## tetragonal Cs2NiO2 (space group No. 139)
HSE06 hybrid DFT results
computed least direct gap: 4.21 eV

## C5H3N3 (space group P212121)
HSE06 hybrid DFT results
computed least direct gap: 4.73 eV
computed band gap with spin-orbit coupling: 4.73 eV

## monoclinic ordered Rb0.4Li0.6I (space group No. 12)
HSE06 hybrid DFT results
computed least direct gap: 4.97 eV
computed band gap with spin-orbit coupling: 4.67 eV
computed least direct gap with spin-orbit coupling: 4.67 eV

## Ag2HgSiTeSe3 (space group Cm)
GW (G₀W₀@HSE06) results
computed least direct gap: 1.13 eV
quasiparticle weight at valence top: 0.78
quasiparticle weight at conduction bottom: 0.80
computed band gap with spin-orbit coupling: 1.09 eV
computed least direct gap with spin-orbit coupling: 1.09 eV

## cubic Au3Bi4Y3 (space group No. 220)
r2SCAN+rVV10 results
computed least direct gap: 0.72 eV
computed band gap with spin-orbit coupling: 0.40 eV

## monoclinic C3H6ClN3 (space group No. 14)
HSE06 hybrid DFT results
computed least direct gap: 5.88 eV
computed band gap with spin-orbit coupling: 5.78 eV

## K2Fe2SeS3 (space group P1)
HSE06 hybrid DFT results
computed least direct gap: 2.47 eV

## alpha-AgO3V
GW (G₀W₀@r2SCAN) results
computed least direct gap: 3.51 eV
quasiparticle weight at valence top: 0.72
quasiparticle weight at conduction bottom: 0.71
computed band gap with spin-orbit coupling: 3.26 eV
computed least direct gap with spin-orbit coupling: 3.47 eV

## SrZn2WN4 (space group I-42m)
HSE06 hybrid DFT results
computed least direct gap: 3.20 eV
computed band gap with spin-orbit coupling: 2.92 eV
computed least direct gap with spin-orbit coupling: 3.19 eV

## tetragonal B8Ba4Br3Ga2NaO18 (space group No. 102)
r2SCAN meta-GGA results
computed least direct gap: 4.13 eV

## triclinic C24H23NO5S (space group No. 1)
HSE06 hybrid DFT results
computed least direct gap: 2.99 eV
computed band gap with spin-orbit coupling: 2.99 eV

## monoclinic Cl8KLiY2 (space group No. 10)
HSE06 hybrid DFT results
computed least direct gap: 5.53 eV
computed band gap with spin-orbit coupling: 5.52 eV

## orthorhombic F2IO2Rb (space group No. 29)
r2SCAN meta-GGA results
computed least direct gap: 4.77 eV
computed band gap with spin-orbit coupling: 4.52 eV

## triclinic C12H18N2O3S (space group No. 2)
r2SCAN+rVV10 results
computed least direct gap: 4.24 eV

## orthorhombic As3Ba3Ga (space group No. 62)
r2SCAN+rVV10 results
computed least direct gap: 0.58 eV

## monoclinic AmMoN3 (space group No. 15)
HSE06 hybrid DFT results
computed least direct gap: 1.60 eV

## trigonal Br6CaMnTl (space group No. 147)
HSE06 hybrid DFT results
computed least direct gap: 1.09 eV
computed band gap with spin-orbit coupling: 0.99 eV

## GdCmZr2O7 (space group Imma)
HSE06 hybrid DFT results
computed least direct gap: 4.44 eV
computed band gap with spin-orbit coupling: 3.88 eV

## triclinic MgMnO7P2 (space group No. 2)
r2SCAN+U results
computed least direct gap: 4.20 eV

## rhombohedral ordered Rb0.5Na0.5I (space group No. 166)
HSE06 hybrid DFT results
computed least direct gap: 4.74 eV
computed band gap with spin-orbit coupling: 4.38 eV
computed least direct gap with spin-orbit coupling: 4.38 eV

## Pb2CdNpO6 (space group P21/c)
r2SCAN meta-GGA results
computed least direct gap: 2.08 eV
computed band gap with spin-orbit coupling: 1.71 eV

## rhombohedral ordered Na0.625Li0.375Cl (space group No. 166)
HSE06 hybrid DFT results
computed least direct gap: 6.85 eV
computed band gap with spin-orbit coupling: 6.80 eV

## monoclinic Cs2Na2O4Th (space group No. 12)
HSE06 hybrid DFT results
computed least direct gap: 3.67 eV
computed band gap with spin-orbit coupling: 3.46 eV
computed least direct gap with spin-orbit coupling: 3.54 eV

## cubic Cl6Cs2Ru (space group No. 225)
HSE06 hybrid DFT results
computed least direct gap: 1.74 eV

## cubic In2O7Pt2 (space group No. 227)
HSE06 hybrid DFT results
computed least direct gap: 3.82 eV
computed band gap with spin-orbit coupling: 3.59 eV
computed least direct gap with spin-orbit coupling: 3.59 eV

## Na3MnRh2S6 (space group C2/m)
HSE06 hybrid DFT results
computed least direct gap: 1.07 eV

## orthorhombic AuInS2 (space group No. 72)
HSE06 hybrid DFT results
computed least direct gap: 2.54 eV
computed band gap with spin-orbit coupling: 2.22 eV
computed least direct gap with spin-orbit coupling: 2.41 eV

## tetragonal Br5Cs2Ni (space group No. 107)
r2SCAN+U+rVV10 results
computed least direct gap: 0.46 eV

## orthorhombic BGaO4Sn (space group No. 62)
HSE06 hybrid DFT results
computed least direct gap: 4.06 eV
computed band gap with spin-orbit coupling: 3.95 eV
computed least direct gap with spin-orbit coupling: 4.04 eV

## K2TcI2Br4 (space group C2/m)
HSE06 hybrid DFT results
computed least direct gap: 2.36 eV

## monoclinic Ba3Eu2N6Si2 (space group No. 15)
r2SCAN meta-GGA results
computed least direct gap: 0.20 eV

## tetragonal FeO4SnZn (space group No. 91)
HSE06 hybrid DFT results
computed least direct gap: 1.49 eV
computed band gap with spin-orbit coupling: 1.35 eV